Calculated properties

formula & case & theory & remark & result \\
\hline
hydrogen interstitial defect in amorphous In-Mg-Zn oxide of metal composition In:Mg:Zn = 3:1:2 & mean across sites & DD-PBE0 & a learned potential made the glass; not checked against measurements; leaves out levels buried in the valence band, so may be too shallow; some of its traps are shallow in r2SCAN, and may ionise in a larger cell & filled Kohn–Sham defect state relative to the conduction-band bottom, charge -1, hydroxyl neighbouring two trapped electrons -1.55 eV \\
amorphous Ga-Zn oxide (Ga:Zn = 1:2) & interstitial H (charge 0; as H on metal; nearest metals Zn at 1.7 Å, Zn at 1.9 Å, Ga at 2.9 Å, Zn at 3.6 Å and Ga at 3.7 Å) & HSE06 hybrid DFT & not checked against measurements; a learned potential made the glass; the structure isn't a minimum in HSE06 & ΔE vs. mean of neighbouring charge states (positive if this form is never stable, hydride at -1 only) 2.10 eV \\
gaseous CrI & name: chromium monoiodide & binary-encounter-Bethe (BEB) theory on G0W0 levels//ωB97X-D3(BJ) & not checked against measurements & peak electron-impact TICS 10.6 Å²; electron ionization (EI) cross-section peak energy 61 eV \\
aluminum–F bond-breaking step Al(CH$_3$CH(CH$_2$)CH$_3$)F* → Al(CH$_3$CH(CH$_2$)CH$_3$)* + F* on the Al-terminated D023 ZrAl$_3$(110) slab & - & optB88-vdW//rev-vdW-DF2 & this method puts whole depositions too far uphill & reaction energy with each species adsorbed separately 0.26 eV \\
protonolysis reaction BCl$_2$I(g) + HI(g) → BClI$_2$(g) + HCl(g) & - & transition-state theory with Eckart tunneling on CCSD(T)//ωB97X-D3(BJ) & the same calculation in ωB97M-V missed its lab check on rates; its basis overbinds saddles with such heavy atoms, so the barrier is probably too low & log₁₀[k$_∞$(100 °C)/(cm³ molec⁻¹ s⁻¹)] -27.4; log₁₀[k$_∞$(200 °C)/(cm³ molec⁻¹ s⁻¹)] -24.4; log₁₀[k$_∞$(300 °C)/(cm³ molec⁻¹ s⁻¹)] -22.4; log₁₀[k$_∞$(400 °C)/(cm³ molec⁻¹ s⁻¹)] -20.9 \\
substitutional Sc on one Si site 3.0 Å below the Si-terminated NiSi$_2$(111) surface & - & r2SCAN+rVV10 on rescaled rev-vdW-DF2 geometries & the same calculation in rev-vdW-DF2 missed its lab check on pure metals & energy to replace one silicon atom with scandium using the elemental solids as reservoirs -0.74 eV; segregation energy relative to the equivalent site 4.6 Å below the surface (negative if this site is favored) -0.33 eV \\
Mg substituting for Ga near the a-HfO$_2$/a-InGaZnO$_4$ interface & in the amorphous InGaZnO$_4$, 3.1 Å away from interface 1 & HISS & one site in one model; shallow levels aren't counted; includes a wider rearrangement of the stack & equilibrium charge state for E$_F$ = E$_{VBM}$ of a-InGaZnO$_4$ 1 e; stable charge q with the Fermi energy at the amorphous InGaZnO$_4$ conduction-band edge -1 e \\
ZB GaAs & (C$_\text{As}$–As$_\text{Ga}$) defect complex, charge -1, atom: As with 1 C at 2.05 Å and 3 As at 2.64 to 2.72 Å, part of the defect & r2SCAN meta-GGA & - & ground-state partial charge on arsenic from Bader analysis 0.45 e; As Bader charge variation ΔQ with respect to the perfect lattice 1.12 e \\